Calculated properties

| compound | case | method | strain-induced change in total energy [meV atom⁻¹] | direction-averaged in-plane stress σip (positive for tension) [GPa] |
|---|---|---|---|---|
| zinc blende cadmium(II) telluride | (001) in-plane biaxial strain of -1.5% | PBEsol+D3 | 2.060 | -0.637 |